Simulation summary

Within r2SCAN+rVV10, cubic VRuIrGa (No. 216) is found to have a near-Fermi-level density of states (DOS, window half-width ≈ 0.2 eV) of 0.680 states/eV per atom, a mean Fermi speed of 1.775 10⁵ m/s, a spin polarization ratio near the Fermi energy of 97.01 % and a largest local spin magnetic moment μ_spin of 1.071 μB.